{"formula": "N₂Nd₄Te₃", "sg": "No. 62", "xc": "HSE06", "remark": "4f levels left out", "computed band gap [eV]": 1.4}
{"formula": "C₁₂H₂₂B₁₂Cl₁₂N₄", "sg": "No. 2", "xc": "HSE06", "computed band gap [eV]": 4.7}
{"formula": "MgRuGe4", "sg": "I4/mcm", "xc": "r2SCAN", "computed band gap [eV]": 0.0}
{"formula": "Na2Sm2PaS6", "sg": "C2/m", "xc": "HSE06", "remark": "4f levels left out", "computed band gap [eV]": 1.8}
{"formula": "F₆SrTc", "sg": "No. 148", "xc": "r2SCAN", "computed band gap [eV]": 2.7}
{"formula": "Cl₄SeSm₂", "sg": "No. 15", "xc": "HSE06", "remark": "4f levels left out", "computed band gap [eV]": 4.1}
{"formula": "Cu₂KLiSe₂", "sg": "No. 164", "xc": "r2SCAN", "computed band gap [eV]": 0.8}
{"formula": "C16H18N2O", "sg": "P-1", "xc": "HSE06", "computed band gap [eV]": 3.8}
{"formula": "CrP3O9", "sg": "P21/c", "xc": "HSE06", "computed band gap [eV]": 5.3}
{"formula": "Cd2OTe", "sg": "I-42d", "xc": "HSE06", "computed band gap [eV]": 0.4}
{"formula": "Ti3Ni4As4", "sg": "Pm", "xc": "HSE06", "computed band gap [eV]": 0.0}
{"formula": "La4FeGa3O12", "sg": "P-1", "xc": "HSE06", "computed band gap [eV]": 3.8}